Computed values

PBE+D3(BJ) run on NbWS4 (P-6m2) finished: mean atomic volume = 18.0 A^3/atom